Computed values

Formula & Case & Functional & Remark & Energy relative to AbbA BcA stacking [meV per unit cell] & Interlayer spacing between the facing atomic planes [Å] & Electrostatic potential step (vacuum above minus below) [mV] & Interlayer shear mode of rigid layers [cm-1] & Interlayer breathing mode of rigid layers [cm-1] & Electron transfer from the lower layer to the upper [×10¹² cm⁻²] \\
\hline
SnSSe (Se-Sn-S from the bottom) on GaSe bilayer in AbbA CaB stacking & stacking notation starts at the bottom, capitals mark anions, common in-plane lattice imposed on the layers & r2SCAN+rVV10 & not checked against measurements & 3.83 & 3.263 & -311.1 & 13.6 & 25.7 & 0.43 \\